Calculated properties

GaAlNP [P3m1] / PET-MAD-S 1.6 (machine-learned potential) / modulus of rigidity (Hill average) 59.29 GPa / Young's modulus E in the Hill approximation 150.8 GPa / elastic stiffness coefficient c<sub>11</sub> 176.3 GPa / elastic stiffness coefficient c<sub>12</sub> 62.80 GPa / elastic stiffness coefficient c<sub>13</sub> 65.68 GPa / elastic stiffness coefficient c<sub>33</sub> 264.1 GPa